According to PBEsol on HSE06 geometries, a complex of a La-for-Zr substitution and a Ge-for-Zr substitution in monoclinic zirconium dioxide in P2_1/c (charge 0, spin 1/2, about C1 symmetry, nucleus: O with 3 Zr at 2.05 to 2.17 Å, 2.7 Å from the atom with the most spin) (remark: a lower, rearranged state exists) has an isotropic ¹⁷O hyperfine coupling a of -2.38 MHz, an axial ¹⁷O hyperfine coupling b (A∥ = a + 2b) of -4.46 MHz, a quadrupole coupling eQVzz/h of ¹⁷O of -0.48 MHz and a net spin on the atom (in its Voronoi cell) of 0.027 electrons. At the r2SCAN+rVV10 level, a bilayer of α-In2Se3-type In2Te3 (fourfold side down) on α-In2Se3-type In2Te3 (fourfold side up) with its upper layer shifted 1/6 of the cell's long diagonal from AcBbA AcCbA stacking (sites lettered from the bottom, anions in capitals, AcBbA BaAcB is at 1/3) (remark: not checked against measurements) shows an energy relative to AcBbA BaAcB stacking of 46.99 meV per unit cell and an interlayer spacing between the facing atomic planes of 3.536 Å. At the rev-vdW-DF2 level, a HfSSe (Se-Hf-S from the bottom) on GaSe bilayer with the GaSe layer on AbbA and the HfSSe layer on CaB sites (sites lettered from the bottom, anions in capitals, strained to a common lattice) (remark: not checked against measurements) shows a valence band maximum relative to the vacuum above of -5.848 eV and a conduction band minimum relative to the vacuum above of -5.134 eV. According to HSE06-D3(BJ)//r2SCAN+rVV10 with a CCSD(T) cluster correction, the etch step (*N)SiF3 + COF2(g) → *N(COF) + SiF4(g) (COF2 breaking the last Si-N back bond; once the site has reacted with 2 HF) on F/NH-terminated β-Si3N4(0001) (6.0 F/nm², 6.0 NH/nm²) (1.50 nm² cell) (remark: r2SCAN+rVV10 missed its lab check on barriers) has an activation barrier (from the adsorbed state) of 2.91 eV, a transition-state energy (relative to the separated reactants) of 2.58 eV, a reverse barrier (from the adsorbed products) of 3.75 eV and an overall barrier (largest rise from any state to a later one, desorption included) of 2.91 eV. At the r2SCAN+rVV10 level, a freestanding (001)-oriented tetragonal HfO2 (P42/nmc) thin film with a thickness of 6 cation layers (indexed on a 3.6 × 3.6 × 5.2 Å cell, with 1 × (O replaced by 2 Cl) on each face per 25 Å² cell) (remark: not checked against measurements; it may have no barrier to the lower form; only metastable) shows a mean cation Bader charge in cation layer 1 (counted from the surface, mean of both faces) of 2.55 e, a mean cation Bader charge in cation layer 2 (counted from the surface, mean of both faces) of 2.67 e and a mean cation Bader charge in cation layer 3 (counted from the surface, mean of both faces) of 2.68 e. At the HSE06 level, an Au-for-In substitution in bixbyite indium(III) oxide in Ia-3 (charge +1, spin 1/2, on the In site with 6 O at a mean 2.18 Å, about Ci symmetry, nucleus: In with 6 O at 2.13 to 2.23 Å, 3.87 Å from the atom with the most spin, mean of 2 alike) (remark: this charge is never the stable one; rough, as it's sensitive to the k-mesh; the isotropic part lacks core polarization) shows a principal ¹¹⁵In hyperfine value (smallest in size) of -24.1 MHz, a principal ¹¹⁵In hyperfine value (middle in size) of -31.5 MHz and a principal ¹¹⁵In hyperfine value (largest in size) of -32.1 MHz. At the HSE06 level, an Al atom (bonded to 3 O at 1.65 to 1.72 Å; 2.2 Å from the defect's centre; 6.9 Å into the amorphous Al2O3 from the other interface) at an O vacancy (charge +2; 6.7 Å into the amorphous Al2O3 from the interface) in a stack of Al2O3 on Si(001) (remark: one small model of the interface; includes a wider rearrangement of the stack; atoms move off their sites) shows an intrinsic-atomic-orbital (IAO) charge of Al (ground state) of 1.48 e. At the PBE0-D3(BJ)//ωB97X-D3(BJ) level, gaseous LaCp2(SH) (name: bis(cyclopentadienyl)(sulfanyl)lanthanum) (remark: not checked against measurements) shows a vertical ionization energy of 8.00 eV, an adiabatic ionization energy of 7.55 eV, a vertical electron affinity of 0.51 eV, an adiabatic electron affinity of 0.63 eV and an anion vertical detachment energy of 0.65 eV. According to LAK on r2SCAN geometries, ZnO (P63mc) with As on 1.39% of the Zn sites (5.9×10²⁰ cm⁻³) (periodic array of neutral dopants, at the undoped r2SCAN lattice, site symmetry m, no spin-orbit coupling) (remark: not checked against measurements; another form is close in energy, and other methods may prefer it) has a Fermi level above the conduction band edge of 0.732 eV. According to optB88-vdW//rev-vdW-DF2, an Al(CH3)3 adsorbate on Al-terminated RuAl(100) bearing 5.6 Cl atoms nm⁻² (1.07 nm² cell) (remark: the same calculation in rev-vdW-DF2 missed its lab check on clean surfaces; the search may have missed a lower arrangement of the layer) has an adsorption energy (negative if bound) of -1.74 eV and a change in adsorption energy from the clean surface (positive if weaker) of -0.27 eV. According to r2SCAN+rVV10//rev-vdW-DF2, gaseous ZnC7H16O in the saturated vapor over solid Zn4(OCH2tBu)4(Et)4 (molecular crystal, space group P42/n, 2 formula units per primitive cell) (remark: the same calculation in rev-vdW-DF2 missed its lab check on differences between like compounds; melting and decomposition are ignored; a very soft mode may overstate the entropy and pressure) has a mole fraction (at the temperature where the vapor pressure is 1 Torr) of 0.33. According to binary-encounter-Bethe (BEB) theory on G0W0 levels//ωB97X-D3(BJ), gaseous YCl2 (name: yttrium dichloride) (remark: not checked against measurements) has an electron-impact ionization rate coefficient (Maxwellian electrons, kT = 2 eV) of 1.1e-15 m³/s, an electron-impact ionization rate coefficient (Maxwellian electrons, kT = 3 eV) of 5.5e-15 m³/s, an electron-impact ionization rate coefficient (Maxwellian electrons, kT = 5 eV) of 2.6e-14 m³/s and an electron-impact ionization rate coefficient (Maxwellian electrons, kT = 10 eV) of 1.1e-13 m³/s. According to r2SCAN+rVV10 on rev-vdW-DF2 geometries, an ordered monolayer of C6H6O (R-OH → RO* + ½ H2, R = phenyl) on bare (111)-oriented iridium surface (5.24 molecules per nm², 2 per cell) (remark: not checked against measurements; a thicker slab probably binds a little more strongly) has a reaction energy per molecule (from the uncoated surface and the gas, negative if favourable) of -0.33 eV. According to r2SCAN, a Ga atom (bonded to 5 O; 3.60 Å from the defect) at interstitial H (charge -1; as H on metal; nearest metals Zn at 1.6 Å, Zn at 1.7 Å, Zn at 2.3 Å, Zn at 2.5 Å and Ga at 2.9 Å) in a-Ga-Zn-O (cation ratio Ga:Zn = 1:2) (remark: such values missed their lab check; a learned potential made the glass; usually not the lowest form at this charge; the sign means little, as η is near 1) has a quadrupole coupling C_Q of ⁷¹Ga of -25.6 MHz and a field-gradient asymmetry η of 0.95. According to HSE06 on r2SCAN geometries, an In atom (neighbours O at 2.06, 2.07, 2.20 and 2.24 Å; nearest metal In at 2.98 Å; 1.99 Å from the defect) at an O vacancy holding one H (charge 0; as H on metal; the missing O was bonded to 4 In; nearest metals In at 1.9 Å, In at 2.0 Å, In at 2.5 Å, In at 2.9 Å and In at 4.1 Å) in amorphous In-Ga-Zn oxide (In:Ga:Zn = 10:1:1) (remark: not checked against measurements; a learned potential made the glass; it may ionize in a larger cell; this method's Ga and In couplings were 30 to 70% too small in two measured radicals; the isotropic part lacks core polarization; this form is never the stable one in HSE06) has an isotropic ¹¹⁵In hyperfine coupling of 1754 MHz, a principal ¹¹⁵In hyperfine value (smallest in size) of 1696 MHz, a principal ¹¹⁵In hyperfine value (middle in size) of 1706 MHz and a principal ¹¹⁵In hyperfine value (largest in size) of 1862 MHz. At the HSE06-D3(BJ)//r2SCAN+rVV10 with a ωB97M-V cluster correction level, the etch step (*O)3Si(OH) + HF(g) + NH3(g) → (*O)3SiF + H2O(g) + NH3(g) (HF replacing OH, with NH3 as the proton's relay) on a-SiO2 with 2.1 OSiMe3/nm² and 2.1 OH/nm² (at the Si that starts bonded to O at 1.60, O at 1.61, O at 1.62 and O at 1.65 Å, whose 1.62 Å bond breaks, 1.45 nm² cell) (remark: r2SCAN+rVV10 missed its lab check on barriers; one patch of a glass that a learned potential made; one site of one small amorphous model) shows a transition-state energy (relative to the separated reactants) of -0.37 eV and a reverse barrier (from the adsorbed products) of 0.84 eV.